{"compound": "Si(nPr)(OMe)3 adsorbed on bare W(110)", "system": "0.67 intact molecules per nm²", "method": "r2SCAN+rVV10", "remark": "partly dissociated, with a bond stretched by over 18%; at best metastable, as a reacted form is lower in r2SCAN+rVV10", "deformation energy of the surface [eV]": 0.29, "deformation energy of the adsorbate [eV]": 4.23, "interaction energy of the deformed adsorbate and surface [eV]": -6.91, "nonlocal dispersion term of the adsorption energy [eV]": -0.96}
{"compound": "BPSG with an atomic ratio B:P:Si = 3:2:14 (modeled as Si28B6P4O75)", "system": "reaction P-O + NH3 → P-NH2 + H-O of one molecule with one P-O bond, reactant complex at one typical site, bond length 1.56 Å, attacked P bound to 4 O, leaving O bound to 1 P and 1 Si with a bond angle of 151°", "method": "r2SCAN+rVV10", "remark": "the glass is a bond-switching model", "distance from the attacked P to the leaving O [Å]": 1.56, "distance from the attacked P to the molecule's N [Å]": 3.80, "distance from the molecule's N to the transferred H [Å]": 1.02, "distance from the leaving O to the transferred H [Å]": 2.84}
{"compound": "amorphous Si3N4 with 4.3 NH2 and 4.3 NH per 100 Å² of surface", "system": "reaction [C4H10O3Si]H* + HfCp(NMe2)3 → [C4H10O3Si]Hf(C5H5)(NMe2)2* + HNMe2 (HfCp(NMe2)3 = (cyclopentadienyl)tris(dimethylamido)hafnium) at a full inhibitor layer of butyltrihydroxysilane (bound by Si(nBu)(OH)3 + NH2* → SiC4H11O3* + NH3; 3.4 per nm²), less one molecule per cell,, supercell area of 1.16 nm²", "method": "r2SCAN+rVV10", "remark": "not checked against measurements; its edge-sharing tetrahedra may be unusually reactive; one patch of a glass that a learned potential made; the reference layer relaxed to a lower form; the slab has a lower form", "transition-state energy (relative to the separated reactants) [eV]": -1.11, "activation barrier (from the adsorbed state) [eV]": 0.02, "reaction energy (from the separated reactants to the adsorbed products) [eV]": -1.87, "reaction energy (from the separated reactants to the separated products) [eV]": -1.46}
{"compound": "indium gallium zinc oxide", "space_group": "P2/m, No. 10", "system": "Si-for-Ga substitution adjacent to an O vacancy, cation-ordered structure, O site coordinated by 1 Ga + 3 In (mean distance 2.15 Å), total magnetic moment 0 μB for q = +3 and 1 μB for q = +2", "method": "DD-r2SCAN", "remark": "one charge is never the lowest (negative U); the pair isn't bound at some charges; such barriers missed their lab check, and real ones can be far lower", "classical capture barrier from the configuration-coordinate curves (hole capture at charge +2) [eV]": 1.18}
{"compound": "initially clean TiN(100) after adsorption of 11.2 Cl atoms per nm²", "system": "cell area 0.71 nm²", "method": "r2SCAN+rVV10", "remark": "a rebuilt layer, which a real surface needn't reach", "number of broken back bonds in the cell": 5}
{"compound": "gas-phase ligand exchange between Si(OCH3)4 and Al(CH3)3 to form Si(CH3)(OCH3)3 and Al(CH3O)(CH3)2", "method": "PW6B95-D3(BJ)//ωB97X-D3(BJ)", "remark": "not checked against measurements", "activation enthalpy at 298 K (from separated reactants, singlet path) [kJ/mol]": 13.9}
{"compound": "bare MgO(100)", "system": "surface Mg atom (bonded to 5 O, and to O of the adsorbate; level with the adsorbate-free surface's top heavy atom) beside intact adsorbed H2O, coverage 0.71 per nm²", "method": "PBEsol ΔSCF on r2SCAN+rVV10 geometries", "core-level Mg 2p3/2 binding-energy shift (relative to the substrate's own line) [eV]": 0.59}
{"compound": "amorphous In-Ga-Zn oxide (In:Ga:Zn = 4:1:1)", "system": "O atom (bonded to 1 In and 3 Zn; 3.38 Å from the defect) at an O vacancy holding one H (charge -1; as H on metal; the missing O was bonded to 1 In and 2 Ga; nearest metals Zn at 1.7 Å, In at 1.8 Å, In at 2.3 Å, In at 2.4 Å and Ga at 3.5 Å)", "method": "DFT (r2SCAN)", "remark": "not checked against measurements; a learned potential made the glass; metals trap two of the electrons, and in HSE06 such forms are almost never as stable as charge +1; without the cell's charged background, about 0.2 eV higher per unit of positive charge; with the core hole its sign may differ", "initial-state O 1s binding-energy shift (relative to its element's mean in the defect-free film) [eV]": 0.22, "initial-state O 1s binding-energy shift (relative to the same atom without the defect) [eV]": -0.22}
{"compound": "single H atom inserted into amorphous Ti35Si22N43", "system": "in one cell, at the most stable site, with nearby atoms Ti 1.89, Ti 1.89, N 2.61 Å away", "method": "DFT (r2SCAN)", "remark": "a learned potential made the glass", "vibrational frequency of H in the fixed host (lowest of three modes) [cm⁻¹]": 586, "vibrational frequency of H in the fixed host (middle of three modes) [cm⁻¹]": 865, "vibrational frequency of H in the fixed host (highest of three modes) [cm⁻¹]": 1365}
{"compound": "formation of [Al(C6H8N3O2)(H2O)3]²⁺ and 3 H2O from [Al(H2O)6]³⁺ and C6H8N3O2⁻ in aqueous solution", "system": "ligand, in any protonation state: L-histidinate", "method": "ωB97M-V/C-PCM//B3LYP-D4 with no outer waters", "remark": "the same calculation in ωB97M-V/SMD missed its lab check", "log10 of the binding constant at 25 °C": 35.3}
{"compound": "H/Si(110) (H-capped everywhere but the reacting site)", "system": "band of the antisymmetric Ge-H stretch of GeH3 bonded to Si (one mode per cell) at the reacting site before the step GeH3* → GeH* + H2(g) (at two bonded surface atoms (Si-GeH3 and Si-H)), simulation cell of 1.3 nm²", "method": "r2SCAN+rVV10", "remark": "not checked against measurements; this method's intensities are noisy on Si and Ge, and weak ones by twofold or more", "infrared intensity (per cell, field normal to the surface) [km/mol]": 0.0}
{"compound": "aqueous conversion of [Ce(NH3)(OH)(H2O)7]³⁺ (capped square antiprismatic, singlet) to [Ce(NH3)(OH)(H2O)5]³⁺ (capped trigonal prismatic, singlet)", "system": "H₂O(l) used to balance the equation", "method": "LC-ωPBE-D3(BJ)/SMD//B3LYP-D4 with no outer waters", "remark": "not checked against measurements", "standard Gibbs energy change at 25 °C [kJ/mol]": -15.8}
{"compound": "amorphous SiO2 surface with an OH density of 4.1 nm⁻²", "system": "bis(cyclopentadienyl)dimethylhafnium adsorbed on a full inhibitor layer of bis(dimethylamino)dimethylsilane (bound by SiMe2(NMe2)2 + H* → SiC4H12N* + C2H7N; 2.1 per nm²), less one molecule per cell,, supercell area of 1.45 nm²", "method": "transition-state theory on rev-vdW-DF2//r2SCAN+rVV10", "remark": "not checked against measurements; one patch of a glass that a learned potential made; the reference layer relaxed to a lower form; the slab has a lower form; with estimated vibrations", "Arrhenius activation energy of molecular desorption (250 °C) [eV]": 0.62, "log10 of the rate constant of molecular desorption in s⁻¹ (150 °C)": 10.4, "log10 of the rate constant of molecular desorption in s⁻¹ (250 °C)": 11.9, "log10 of the rate constant of molecular desorption in s⁻¹ (350 °C)": 12.8}
{"compound": "4H-SiC (P63mc) with Ga on 2.08% of the Si sites (1.0×10²¹ cm⁻³)", "system": "periodic array of neutral dopants, site beside 4 C (hexagonal), at the undoped r2SCAN lattice, site symmetry 3m, no spin-orbit coupling", "method": "HSE06 on r2SCAN geometries", "remark": "not checked against measurements; another form is close in energy, and other methods may prefer it", "Fermi level below the valence band edge [eV]": 0.160, "Fermi level below the conduction band edge [eV]": 3.227}
{"compound": "H2* + Cl* → HCl* + H* on the mixed aluminum–nickel-terminated (110) surface of NiAl", "method": "rev-vdW-DF2", "remark": "not checked against measurements", "reaction energy (each species adsorbed separately) [eV]": 0.55}
{"compound": "wurtzite GaN with Mg on 8.33% of the cation sites and Ti on 8.33% of the cation sites", "system": "stress-free, one quasi-random Ga40Mg4Ti4N48 cell, lowest unconstrained path found for polarization reversal in 48 formula units", "method": "DFT (PBEsol)", "remark": "not checked against measurements", "switching barrier [meV per formula unit]": 95.7}
{"compound": "amorphous HfO2 surface with an OH density of 6.7 nm⁻²", "system": "reaction [C5H7O2]* + Ru(tmm)(CO)3 → [C5H7O2]Ru(tmm)(CO)2* + CO (Ru(tmm)(CO)3 = tricarbonyl(trimethylenemethane)ruthenium) at a full inhibitor layer of acetylacetone (enol) (bound by Hacac + OH* → C5H7O2* + H2O; 3.3 per nm²), less one molecule per cell,, supercell area of 1.19 nm²", "method": "r2SCAN+rVV10", "remark": "an unconfirmed saddle; one patch of a glass that a learned potential made", "Bader charge of the reacting O atom at the transition state [e]": -1.17, "Bader charge of the reacting Ru atom at the transition state [e]": 0.92, "Bader charge of the reacting C atom at the transition state [e]": 1.17}
{"compound": "clean Mo(110) vs. amorphous HfO2 with 6.7 OH/nm²", "system": "initial uptake of MoO2Cl2 after the inhibitor butylphosphonic acid (100 Pa; a layer with a one-molecule gap in each cell wherever it stays), P_prec = 10 Pa", "method": "transition-state theory on optB88-vdW//r2SCAN+rVV10 (no better than guessing on published processes)", "remark": "r2SCAN+rVV10 missed its lab check on sticking probabilities; first steps on ideal surfaces, not a film's selectivity; one patch of a glass that a learned potential made; the limits are for a further step that takes 1 s or no time; this approach missed its lab check on selectivity; uptake on HfO2 is rough", "lower limit of log10 of the uptake rate on Mo(110) over that on HfO2 (250 °C)": -12.1, "upper limit of log10 of the uptake rate on Mo(110) over that on HfO2 (250 °C)": -9.3}
{"compound": "the gas-phase reaction BiH2(OMe) → BiH2 + OMe", "method": "a collision-limit estimate on ωB97M-V//PBE0-D3(BJ)", "remark": "not checked against measurements", "log10 of an upper bound on the high-pressure rate constant in s⁻¹ (200 °C)": -6.5, "log10 of an upper bound on the high-pressure rate constant in s⁻¹ (300 °C)": -2.2, "log10 of an upper bound on the high-pressure rate constant in s⁻¹ (400 °C)": 0.8}
{"compound": "a-InGaZnO (In:Ga:Zn = 10:1:1)", "system": "O atom (bonded to 4 In; 2.93 Å from the defect) at interstitial H (charge +1; as a hydroxyl; nearest metals In at 2.5 Å, In at 2.6 Å, In at 2.6 Å, In at 2.9 Å and In at 3.1 Å)", "method": "LAK on r2SCAN geometries", "remark": "such values missed their lab check; a learned potential made the glass", "quadrupole coupling C_Q of ¹⁷O [MHz]": 2.00}
{"compound": "ScAl", "space_group": "Pm-3m", "system": "off-center Cl on Al's site", "method": "DFT (r2SCAN)", "relaxation volume (216-site supercell) [Å³]": 12.5, "distance from the defect atom to the nearest Al atom [Å]": 2.43, "displacement of the Cl defect atom from the center of its site [Å]": 1.22, "Bader charge of the Cl defect atom [e]": -1.16}
{"compound": "C", "space_group": "Fd-3m", "system": "N on C's site, charge +1", "method": "DFT (PBEsol)", "on-site force constant of N (in any direction) [eV/Å²]": 37.4}
{"compound": "aluminium antimonide", "system": "Mo at an interstitial site", "method": "r2SCAN+rVV10", "Bader charge of the Mo atom (defect charge +2) [e]": 0.09, "Bader charge of the Mo atom (defect charge +1) [e]": -0.19, "Bader charge of the Mo atom (defect charge 0) [e]": -0.48}
{"compound": "zinc-blende boron monophosphide", "space_group": "F-43m, No. 216", "system": "Sb-for-P substitution", "method": "DD-RSH-CAM", "only stable charge [e]": 0.00}
{"compound": "elemental tantalum", "space_group": "Im-3m, No. 229", "system": "freestanding (110) thin film (t = 0.7 nm), 3 atomic planes, ordered array of 6.5 Cl adatoms per nm² on the upper surface", "method": "RPBE on rescaled r2SCAN geometries", "remark": "not checked against measurements", "adsorption energy per Cl atom (against ½ Cl2, negative if bound, without zero-point energy) [eV]": -2.86}
{"compound": "amorphous Ga2O3", "system": "O atom (neighbours Ga at 1.92 Å (which has 5 O), Ga at 1.96 Å (3 O), Ga at 2.03 Å (5 O), Ga at 2.10 Å (5 O); 3.53 Å from the defect) at an O vacancy (charge 0; the missing O was bonded to 3 Ga; nearest metals Ga at 1.2 Å, Ga at 1.9 Å, Ga at 2.5 Å, Ga at 3.3 Å and Ga at 3.4 Å)", "method": "r2SCAN with half a core hole", "remark": "such values missed their lab check; a learned potential made the glass; includes a lasting rearrangement of the glass", "shift of the onset of the O K-edge absorption (relative to the same atom without the defect) [eV]": 0.41, "shift of the centroid of the O K-edge absorption (relative to the same atom without the defect) [eV]": 0.16}
{"compound": "the reaction Rh(CH2CHCH2)3* → Rh(CH2CHCH2)2(CH2CHCH)* + H* on Rh(111) precovered with 3.2 CH2CHCH2 per nm²", "system": "1.57 nm² cell", "method": "rev-vdW-DF2", "C-H distance in the transition state (breaking bond) [Å]": 1.67, "magnitude of the transition state's imaginary frequency (rigid slab) [cm-1]": 973, "net Bader charge on the adsorbate in the transition state [e]": -0.12, "zero-point correction to the forward barrier [eV]": -0.23}
{"compound": "H-decorated O vacancy near the interface of amorphous Al2O3 on amorphous InGa3Zn2O8", "system": "within non-crystalline Al2O3, 0.4 Å from interface no. 2", "method": "HISS", "remark": "one site in one model; includes a wider rearrangement of the stack; a lower structure may be missing; the passivant doesn't stay bonded at the defect; not checked against measurements", "passivation reaction energy (negative if exothermic) exchanging atoms with H2 molecules (Fermi level at mid-gap of amorphous InGa3Zn2O8) [eV]": -1.68}
{"compound": "a-InGaZnO (In:Ga:Zn = 2:1:2)", "system": "Ga atom (bonded to 4 O at 1.82 to 1.88 Å), defect-free, melt-quenched sample 4", "method": "r2SCAN with semicore states", "remark": "such values missed their lab check; a learned potential made the glass; the sign means little, as η is near 1", "quadrupole coupling C_Q of ⁷¹Ga [MHz]": -13.4}
{"compound": "the gas-phase reaction GaMe2(SiH3) → GaMe(SiH3) + Me", "method": "a collision-limit estimate on PBE0-D3(BJ)", "remark": "not checked against measurements", "log10 of an upper bound on the high-pressure rate constant in s⁻¹ (200 °C)": -15.0, "log10 of an upper bound on the high-pressure rate constant in s⁻¹ (300 °C)": -9.3, "log10 of an upper bound on the high-pressure rate constant in s⁻¹ (400 °C)": -5.3}
{"compound": "GaAl7N8", "space_group": "Cm, No. 8", "system": "Ru at an interstitial site, ordered alloy", "method": "DFT (r2SCAN)", "remark": "the spin is unsure; a lower state may be missing", "unpaired electrons (charge +3)": 1, "unpaired electrons (charge +2)": 0.0, "unpaired electrons (charge +1)": 1, "unpaired electrons (charge -1)": 1, "unpaired electrons (charge -2)": 0.0, "local moment on the Ru atom (charge +3, in its PAW sphere) [μB]": 0.64}
{"compound": "perovskite SrCeO3", "system": "stress-free, space group Pnma, pseudocubic axes a ≤ b ≤ c, single domain at 0 K and fixed strain", "method": "DFT (LDA)", "remark": "not checked against measurements", "permittivity between fields of ±1 MV/cm (along a)": 31.0, "polarization induced by 1 MV/cm (along a) [μC/cm²]": 2.66, "energy density stored at 1 MV/cm (along a) [J/cm³]": 1.33}